Simulation summary

We ran RPBE on K2Si4S9 [P1] (compare: mixture) and found that its RPBE band gap is 2.47 eV.
When tetragonal Fe2Co2N (iron cobalt nitride) [P4/mmm, #123] is calculated with DFT-r2SCAN, the computed band gap E_g is 0.00 eV.
When Rb2TlAuS2 [C2/c] is calculated with r2SCAN+rVV10, the cell volume per atom is 32.2 Å3/atom.
When PdPbBi2 [Cmce] is calculated with DFT-r2SCAN, the magnetization M is 0.00 μB/atom.